[DFT (r2SCAN)] LiTiTa3N5 in Pmm2: density = 11.09 g/cc, decomposition energy ΔEd (compound minus competing phases) = 57 meV atom⁻¹, E_coh = 6.86 eV atom⁻¹, DOS at EF = 0.24 per eV per atom
[DFT (r2SCAN)] Ba4Ti3O10 in C2/c: density = 4.77 g/cc, decomposition energy ΔEd (compound minus competing phases) = 87 meV atom⁻¹, E_coh = 6.25 eV atom⁻¹
[hybrid DFT (HSE06)] triclinic Al8V7SiO28 in P1, #1: density = 3.36 g/cc, decomposition energy ΔEd (compound minus competing phases) = 65 meV atom⁻¹
[DFT (r2SCAN)] Mo2N3 in P63/mcm: density = 7.78 g/cc, E_coh = 5.63 eV atom⁻¹, DOS at EF = 0.043 per eV per atom
[DFT (PBEsol)] CuAu-type NbIr: density = 15.22 g/cc, decomposition energy ΔEd (compound minus competing phases) = -2 meV atom⁻¹, DOS at EF = 0.79 per eV per atom; vs expt.: density 15.2 g/cm³ (L1_0)
[DFT (r2SCAN)] CaTi3SiN2 in P4/nmm: density = 3.87 g/cc, decomposition energy ΔEd (compound minus competing phases) = 52 meV atom⁻¹, E_coh = 5.70 eV atom⁻¹, DOS at EF = 0.57 per eV per atom
[r2SCAN+rVV10] LaAgTe2 in R-3m: density = 4.96 g/cc, decomposition energy ΔEd (compound minus competing phases) = 246 meV atom⁻¹, E_coh = 4.06 eV atom⁻¹
[DFT (r2SCAN)] TlZr2CSe2 in P-3m1: density = 7.43 g/cc, decomposition energy ΔEd (compound minus competing phases) = 63 meV atom⁻¹, E_coh = 5.46 eV atom⁻¹, DOS at EF = 0.31 per eV per atom
[DFT (r2SCAN)] cubic FeBe2 in Fd-3m, #227: density = 4.72 g/cc, decomposition energy ΔEd (compound minus competing phases) = 6 meV atom⁻¹, E_coh = 4.32 eV atom⁻¹, DOS at EF = 0.32 per eV per atom; vs expt.: FeBe2 (P63/mmc): density 4.632 g/cm³ (X-ray density)
[r2SCAN+rVV10] Sb2TeS2 in R3m: density = 5.36 g/cc, decomposition energy ΔEd (compound minus competing phases) = 45 meV atom⁻¹, E_coh = 3.04 eV atom⁻¹
[r2SCAN+rVV10] Bi2Ge2S5 in P-3m1: density = 5.75 g/cc, decomposition energy ΔEd (compound minus competing phases) = 85 meV atom⁻¹, E_coh = 3.48 eV atom⁻¹
[r2SCAN+rVV10] monoclinic Hg2P2Se6 in C2/c, #15: density = 5.72 g/cc, decomposition energy ΔEd (compound minus competing phases) = 26 meV atom⁻¹, E_coh = 2.63 eV atom⁻¹; vs expt.: Hg2P2Se6 (monoclinic, C2/c): density 6.15 g/cm³ (calculated from X-ray cell)
[DFT (r2SCAN)] cubic HfTcRhIn in F-43m, #216: density = 12.19 g/cc, decomposition energy ΔEd (compound minus competing phases) = 129 meV atom⁻¹, E_coh = 5.61 eV atom⁻¹, DOS at EF = 1.25 per eV per atom
[DFT (r2SCAN)] trigonal RbHf3TiN5 in P3m1, #156: density = 9.19 g/cc, decomposition energy ΔEd (compound minus competing phases) = 93 meV atom⁻¹, E_coh = 6.46 eV atom⁻¹, DOS at EF = 0.19 per eV per atom
[DFT (r2SCAN)] MnFeCo4Si2 in P4/mmm: density = 7.67 g/cc, decomposition energy ΔEd (compound minus competing phases) = -12 meV atom⁻¹, E_coh = 4.97 eV atom⁻¹, DOS at EF = 0.18 per eV per atom
[DFT (r2SCAN)] hexagonal Ba3Ca4H12BrCl in P-6, #174: density = 3.38 g/cc, decomposition energy ΔEd (compound minus competing phases) = 63 meV atom⁻¹, E_coh = 3.07 eV atom⁻¹
[DFT (r2SCAN)] orthorhombic CaIrSi in Pnma, #62: density = 8.10 g/cc, decomposition energy ΔEd (compound minus competing phases) = 61 meV atom⁻¹, E_coh = 5.47 eV atom⁻¹, DOS at EF = 0.42 per eV per atom
[r2SCAN+rVV10] monoclinic Bi3SbSe6 in P21/m, #11: density = 6.94 g/cc, decomposition energy ΔEd (compound minus competing phases) = 24 meV atom⁻¹, E_coh = 3.04 eV atom⁻¹
[DFT (r2SCAN)] triclinic Ag7MgAl7RuF32 in P1, #1: density = 4.72 g/cc, decomposition energy ΔEd (compound minus competing phases) = 50 meV atom⁻¹, E_coh = 4.61 eV atom⁻¹
[DFT (r2SCAN)] ThMgSbN in P4/nmm: density = 7.25 g/cc, decomposition energy ΔEd (compound minus competing phases) = -49 meV atom⁻¹, E_coh = 5.07 eV atom⁻¹
[r2SCAN+rVV10] monoclinic Tm13Te20 in P2/m, #10: density = 7.17 g/cc, decomposition energy ΔEd (compound minus competing phases) = 23 meV atom⁻¹, DOS at EF = 0.19 per eV per atom
[DFT (r2SCAN)] Ca4SiN4 in P-1: density = 3.12 g/cc, decomposition energy ΔEd (compound minus competing phases) = 20 meV atom⁻¹, E_coh = 4.81 eV atom⁻¹
[DFT (r2SCAN)] Li5BiMgSn5O16 in C2221: density = 5.56 g/cc, decomposition energy ΔEd (compound minus competing phases) = 11 meV atom⁻¹, E_coh = 4.56 eV atom⁻¹
[DFT (r2SCAN)] Sc7Pd39AlSn8Si in Imm2: density = 9.53 g/cc, E_coh = 4.66 eV atom⁻¹, DOS at EF = 0.187 per eV per atom
[r2SCAN+rVV10] orthorhombic Mg2TeS in Pna21, #33: density = 3.16 g/cc, decomposition energy ΔEd (compound minus competing phases) = 45 meV atom⁻¹, E_coh = 3.61 eV atom⁻¹
[r2SCAN+U] La3CuO6 in P2/m: density = 6.43 g/cc, decomposition energy ΔEd (compound minus competing phases) = 8 meV atom⁻¹
[r2SCAN+U] monoclinic CaMn(PO4)2 in C2/m, #12: density = 3.41 g/cc, decomposition energy ΔEd (compound minus competing phases) = -2 meV atom⁻¹
[r2SCAN+rVV10] CsBa4Si5 in Cmcm: density = 4.24 g/cc, decomposition energy ΔEd (compound minus competing phases) = 42 meV atom⁻¹, E_coh = 3.82 eV atom⁻¹, DOS at EF = 0.33 per eV per atom
[DFT (r2SCAN)] triclinic Ni2RuWRe2O11F in P-1, #2: density = 8.53 g/cc, decomposition energy ΔEd (compound minus competing phases) = 97 meV atom⁻¹, E_coh = 5.59 eV atom⁻¹
[DFT (r2SCAN)] monoclinic BaCaCdGa2GeO8 in Pc, #7: density = 5.15 g/cc, decomposition energy ΔEd (compound minus competing phases) = 94 meV atom⁻¹, E_coh = 4.88 eV atom⁻¹
[DFT (r2SCAN)] hexagonal ScRe3Al6B2 in P6/mmm, #191: density = 7.80 g/cc, E_coh = 5.24 eV atom⁻¹, DOS at EF = 0.387 per eV per atom
[r2SCAN+rVV10] triclinic Sc3Ge6SbTe12 in P-1, #2: density = 5.77 g/cc, E_coh = 3.66 eV atom⁻¹